Simulation summary

[rVV10] C3H3IN2O3 (space group P2_1/m, monoclinic), pressure: 3 GPa: lowest ω_opt(Γ) (< 0 if imaginary) = 51.25 cm⁻¹
[r2SCAN+D3(BJ)] CH7N7O4 (space group Pc, monoclinic), biaxially strained by -1% in the (001) plane: calculated electronic band gap = 2.53 eV
[MACE-MPA-0 (machine-learned potential)] Y6CSb2S3 (space group C2/m, monoclinic): E_f = -1.42 eV/atom
[GGA-PBEsol] Y2SiCrO8 (space group I-4, tetragonal): median energy of optical transitions = 4.926 eV
[r²SCAN] Ag9Zn (space group Pmmm, orthorhombic) (remark: doubtful: the k-mesh, or the interpolation on it, may be too coarse): DOS within ~0.2 eV of E_F = 0.268 states/eV per atom
[GGA-PBEsol] Al6N2P3As (space group Cm, monoclinic): cell volume per atom = 16.7 Å3/atom
[r²SCAN] La2Pd4GaAl3 (space group P-4m2), -3.6% uniaxial strain along [001]: ⟨ε_⊥⟩ = 1.582 %
[CHGNet 0.3.0 (machine-learned potential)] Sr2NiTaO6 (space group Fm-3m, cubic): longitudinal sound velocity v_l (polycrystalline) = 5.458 km/s, S-wave velocity of the polycrystalline material = 2.709 km/s, elastic Debye temperature θ_D = 387.3 K